First-principles data

cubic O3Re, (110)-plane biaxial strain: +1%; PBEsol (remark: without LO-TO splitting); highest zone-center phonon 717 cm-1
half-Heusler FeSbTa; WC; electron effective mass 0.34 m_e